First-principles data

r2SCAN predicts that an O atom (bonded to 1 In, 1 Ga and 1 Zn; 2.66 Å from the defect) at an O vacancy with one H 6.0 Å away (charge -1; as H on metal; the missing O was bonded to 1 In and 2 Ga; the metals nearest to the vacant site are In at 2.0 Å, Zn at 2.3 Å, Ga at 2.5 Å, Ga at 3.0 Å and In at 3.1 Å) in amorphous indium gallium zinc oxide with an atomic ratio of In:Ga:Zn = 2:3:1 (remark: such values missed their lab check; a learned potential made the glass; it may ionize in a larger cell; metals trap two of the electrons, and in HSE06 such forms are almost never as stable as charge +1) has a ¹⁷O quadrupolar coupling constant C_Q of 4.34 MHz and an electric field gradient asymmetry parameter of 0.47.

r2SCAN predicts that an O atom (bonded to 1 Ga and 2 Zn at 1.83 to 1.96 Å) (the higher in coupling of 2 such) in amorphous Ga-Zn oxide (Ga:Zn = 1:2) (defect-free, quenched sample 7) (remark: such values missed their lab check; a learned potential made the glass) has a ¹⁷O quadrupolar coupling constant C_Q of 4.76 MHz and an electric field gradient asymmetry parameter of 0.38.

LAK on r²SCAN geometries predicts that an O atom (bonded to 4 Ga; 2.43 Å from the defect) at an O vacancy (charge +2; the missing O was bonded to 1 In and 2 Ga; nearest metals Ga at 2.2 Å, Ga at 2.4 Å, Ga at 2.8 Å, Ga at 2.8 Å and In at 2.9 Å) in amorphous ternary oxide containing indium and gallium in a mole ratio of 1 to 5 (remark: such values missed their lab check; a learned potential made the glass) has a ¹⁷O quadrupolar coupling constant C_Q of 3.39 MHz.

LAK on r²SCAN geometries predicts that an O atom (bonded to 4 In; to 3 In and 1 Ga without the defect; 3.23 Å from the defect) at interstitial H (charge -1; as a hydroxyl; nearest metals In at 2.4 Å, Ga at 2.4 Å, In at 2.6 Å, In at 2.6 Å and In at 3.1 Å) in amorphous In-Ga oxide (In:Ga = 2:1) (remark: such values missed their lab check; a learned potential made the glass; metals trap two of the electrons, and in HSE06 such forms are almost never as stable as charge +1; includes a lasting rearrangement of the glass; the sign means little, as η is near 1) has a ¹⁷O quadrupolar coupling constant C_Q of 2.55 MHz.